{"compound": "chernovite (yttrium orthoarsenate)", "system": "on the r2SCAN structure", "method": "an optimally tuned hybrid with spin-orbit coupling", "calculated Eg^dir [eV]": 7.41}
{"compound": "Na₂CdGe₂Se₆", "space_group": "Cc, no. 9", "system": "on the r2SCAN+rVV10 structure", "method": "CAM-B3LYP", "calculated Eg^dir [eV]": 4.99}
{"compound": "ilmenite sodium metabismuthate", "system": "on the r2SCAN structure", "method": "HSE06 with spin-orbit coupling", "calculated Eg^dir [eV]": 2.75}
{"compound": "Rb₃Ta₂AsS₁₁", "space_group": "Cc, no. 9", "system": "on the r2SCAN+rVV10 structure", "method": "DD-r2SCANH with spin-orbit coupling", "calculated Eg^dir [eV]": 3.42, "experimental value": "optical gap = 2.21 eV (powder, electronic absorption spectroscopy)"}